First-principles data

[r²SCAN] Cu at the Σ11 (332)[1-10] symmetric tilt grain boundary in bcc Mo, most stable solute configuration, Γ = 1/0.93 atoms/nm²: distance between the copper solute and its closest molybdenum neighbor = 2.51 Å, Bader charge of the Cu solute = -0.59 e, site volume of the Cu solute from Voronoi tessellation = 15.1 Å3
[r²SCAN] copper segregated at the Mo(110)∥TiN(001) coincidence interface, ground-state solute site, one solute per 0.84 nm² of interface, lattice-matched at 12:10 surface cells with a 26.2° twist, TiN strained by -1.9% and -4.1% (remark: an idealized interface, with no sites tried inside the TiN): distance between the copper solute and its closest molybdenum neighbor = 2.47 Å, distance between the copper solute and its closest titanium neighbor = 2.54 Å, distance between the copper solute and its closest nitrogen neighbor = 3.35 Å, Bader charge of the Cu solute = -0.90 e, site volume of the Cu solute from Voronoi tessellation = 13.3 Å3